First-principles data

According to r2SCAN + transition-state theory, oxygen vacancy, low-density amorphous InGaZnO4, 4.75 g/cc (168-atom supercell, sample 7) (remark: a learned potential made the glass; not checked against measurements) has an Ea of defect diffusion in charge state +2, 100–400 °C of 1.44 eV and a log10 of the frequency factor D0 for diffusion in cm²/s, charge +2, 100–400 °C of -2.8.